DFT results

Ni(H<sub>2</sub>PO<sub>2</sub>)<sub>2</sub>·6H<sub>2</sub>O in C2/c by r2SCAN+rVV10 → mean Bader basin volume (Ni) 8.8 Å³, mean Bader basin volume (H) 3.6 Å³, mean Bader basin volume (P) 4.6 Å³, mean Bader basin volume (O) 16.7 Å³
ZrTiGe in P-62m by r2SCAN meta-GGA → mean Bader basin volume (Zr) 16.5 Å³, mean Bader basin volume (Ti) 12.9 Å³, mean Bader basin volume (Ge) 24.9 Å³
Ti<sub>3</sub>NiIr<sub>2</sub>GaAl<sub>2</sub> in Amm2 by r2SCAN meta-GGA → mean Bader basin volume (Ti) 9.7 Å³, mean Bader basin volume (Ni) 20.9 Å³, mean Bader basin volume (Ir) 25.8 Å³, mean Bader basin volume (Ga) 14.8 Å³, mean Bader basin volume (Al) 7.7 Å³
Mg<sub>2</sub>Pd<sub>4</sub>Al<sub>3</sub> in C2/m by r2SCAN meta-GGA → mean Bader basin volume (Mg) 5.4 Å³, mean Bader basin volume (Pd) 25.2 Å³, mean Bader basin volume (Al) 9.3 Å³
La4ZnGa2 in R-3m by r2SCAN meta-GGA → mean Bader basin volume (La) 28.0 Å³, mean Bader basin volume (Zn) 24.9 Å³, mean Bader basin volume (Ga) 34.5 Å³
Sc<sub>4</sub>Zr<sub>3</sub>O<sub>12</sub> in P-1 by r2SCAN meta-GGA → mean Bader basin volume (Sc) 8.5 Å³, mean Bader basin volume (Zr) 10.1 Å³, mean Bader basin volume (O) 13.2 Å³
YRh<sub>2</sub>Al<sub>9</sub> in I4<sub>1</sub>/amd by r2SCAN meta-GGA → mean Bader basin volume (Y) 17.1 Å³, mean Bader basin volume (Rh) 34.1 Å³, mean Bader basin volume (Al) 12.2 Å³
Sr<sub>2</sub>Si<sub>2</sub>O<sub>5</sub>(OH)<sub>2</sub>·H<sub>2</sub>O in Fdd2 by r2SCAN meta-GGA → mean Bader basin volume (Sr) 16.9 Å³, mean Bader basin volume (H) 1.5 Å³, mean Bader basin volume (Si) 2.8 Å³, mean Bader basin volume (O) 17.2 Å³
BaAl<sub>4</sub>Sb<sub>2</sub>O<sub>12</sub> in I4/m by r2SCAN meta-GGA → mean Bader basin volume (Ba) 24.7 Å³, mean Bader basin volume (Al) 3.2 Å³, mean Bader basin volume (Sb) 8.8 Å³, mean Bader basin volume (O) 13.2 Å³
C16H18Br2Sn in P21 by r2SCAN+rVV10 → mean Bader basin volume (Sn) 18.5 Å³, mean Bader basin volume (C) 11.1 Å³, mean Bader basin volume (H) 7.0 Å³, mean Bader basin volume (Br) 40.9 Å³
La<sub>5</sub>Pt<sub>2</sub>Sb in I4/mcm by r2SCAN meta-GGA → mean Bader basin volume (La) 26.0 Å³, mean Bader basin volume (Pt) 33.0 Å³, mean Bader basin volume (Sb) 43.1 Å³
MgCdTe<sub>2</sub> in Cm by r2SCAN+rVV10 → mean Bader basin volume (Mg) 7.6 Å³, mean Bader basin volume (Cd) 24.5 Å³, mean Bader basin volume (Te) 51.9 Å³
chiolite-type Na<sub>5</sub>Cr<sub>3</sub>F<sub>14</sub> by r2SCAN+U → mean Bader basin volume (Na) 8.6 Å³, mean Bader basin volume (Cr) 7.4 Å³, mean Bader basin volume (F) 14.7 Å³
KY<sub>2</sub>Ti<sub>2</sub>O<sub>5</sub>S<sub>2</sub> in P4/mmm by r2SCAN meta-GGA → mean Bader basin volume (K) 21.3 Å³, mean Bader basin volume (Y) 13.1 Å³, mean Bader basin volume (Ti) 8.3 Å³, mean Bader basin volume (O) 14.8 Å³, mean Bader basin volume (S) 32.1 Å³
2H-GaSb by r2SCAN+rVV10 → mean Bader basin volume (Ga) 20.5 Å³, mean Bader basin volume (Sb) 36.3 Å³
Y<sub>3</sub>CuSe<sub>2</sub> in C2/m by r2SCAN meta-GGA → mean Bader basin volume (Y) 16.5 Å³, mean Bader basin volume (Cu) 30.6 Å³, mean Bader basin volume (Se) 31.6 Å³
RbBaBr<sub>3</sub> in Pnma by r2SCAN+rVV10 → mean Bader basin volume (Rb) 28.5 Å³, mean Bader basin volume (Ba) 27.8 Å³, mean Bader basin volume (Br) 42.9 Å³
rock-salt RbBr by r2SCAN+rVV10 → mean Bader basin volume (Rb) 29.7 Å³, mean Bader basin volume (Br) 48.9 Å³
KVS2 in C2/c by r2SCAN+rVV10 → mean Bader basin volume (K) 22.2 Å³, mean Bader basin volume (V) 11.3 Å³, mean Bader basin volume (S) 34.0 Å³
Rb<sub>2</sub>Li<sub>2</sub>PuO<sub>4</sub> in C2/m by r2SCAN+U → mean Bader basin volume (Rb) 23.8 Å³, mean Bader basin volume (Li) 2.9 Å³, mean Bader basin volume (Pu) 16.3 Å³, mean Bader basin volume (O) 16.7 Å³
Sc<sub>3</sub>OsAl<sub>3</sub>Si<sub>2</sub> in P-62m by r2SCAN meta-GGA → mean Bader basin volume (Sc) 11.2 Å³, mean Bader basin volume (Os) 38.1 Å³, mean Bader basin volume (Al) 8.0 Å³, mean Bader basin volume (Si) 29.2 Å³
BiAuO<sub>3</sub> in Pnma by r2SCAN+rVV10 → mean Bader basin volume (Bi) 17.6 Å³, mean Bader basin volume (Au) 17.2 Å³, mean Bader basin volume (O) 12.5 Å³
BaAg<sub>2</sub>O<sub>3</sub> in Pmmn by r2SCAN meta-GGA → mean Bader basin volume (Ag) 18.9 Å³, mean Bader basin volume (Ba) 23.4 Å³, mean Bader basin volume (O) 13.7 Å³
C<sub>16</sub>H<sub>16</sub>N<sub>2</sub>O<sub>2</sub> in P-1 by r2SCAN+rVV10 → mean Bader basin volume (C) 10.3 Å³, mean Bader basin volume (H) 6.4 Å³, mean Bader basin volume (O) 13.4 Å³, mean Bader basin volume (N) 15.4 Å³